Crystal & Space group & System & Method & Result \\
\hline
Hf$_{3}$Zr$_{2}$C$_{4}$N & R-3m, rhombohedral & S-on-N substitution ($\mathrm{S_{N}}$), 1 in every 4 substituted & DFT (PBEsol) & density of electronic states g(E) within roughly 0.4 eV on either side of the Fermi level 0.203 states/eV per atom \\
Sc$_{5}$HfZn$_{6}$(010) surface & Cmmm, orthorhombic & 7.0 Å thick & DFT (r2SCAN) & nearest-neighbor distance averaged over all atoms 2.833 angstrom; distance between the top and bottom atomic planes of the slab 4.838 angstrom; min. internuclear distance 2.801 angstrom \\